[HSE06@PBE] ZnHgSeSO8 in Pm, N-for-O substitution (site 2 of 6), site fraction 1/16 (remark: doubtful): theoretical widest DOS gap near the Fermi level EF = 2.010 eV
[PET-OMat-S (machine-learned potential)] GaAl2 in I4/mmm, (001) surface, 11.7 Å film: specific surface energy = 0.84 J m⁻²
[vdW-DF-cx] Ga2InScO6 in R3: heat of formation = -2.36 eV per atom
[r²SCAN+rVV10] NbZr3N4 in Cmmm, neutral interstitial O atom, 32-atom host supercell: density of electronic states g(E) within roughly 0.4 eV on either side of the Fermi level = 0.322 states/eV per atom
[DFT (PBEsol)] LaYAl2O6 in R32, Cd substituting for Al, 1 in 8: substitutional energy = 8.23 eV
[r²SCAN+rVV10] wurtzite CdTe in P63mc, (10-10) surface, 4.0 Å film: conduction band minimum below the vacuum level = 3.54 eV [measured: CdTe (zinc blende, F-43m): electron affinity = 4.28 eV (300 K)]
[DFT (PBE)] Sn2S3Te in Imm2, (010) surface, 8.0 Å film: mean nearest-neighbour distance = 2.593 Å, slab thickness between the outermost nuclei = 7.757 Å, shortest interatomic contact = 2.496 Å
[DFT (PBEsol)] NiSi2, (111) slab, ≈9 Å thick, Si → W substitution at the outermost Si sites: z_max − z_min of the atomic positions = 7.972 Å, nearest-neighbour separation between a substitutional atom and the host film = 2.387 Å